Simulation summary

compound & case & method & shortest bond from adsorbate Al to surface Al [Å] & shortest H–Al bond length between adsorbate and surface [Å] & d_Al–N of the adsorbed species [Å] & largest C-N bond length inside the adsorbate [Å] & largest Al-H bond length inside the adsorbate [Å] \\
\hline
AlH3(N(CH3)3) adsorbed on Al-terminated Al3Ti(110) precovered with 17.1 Al per nm² & A = 1.4 nm² & rev-vdW-DF2 & 2.71 & 1.74 & 2.09 & 1.49 & 1.79 \\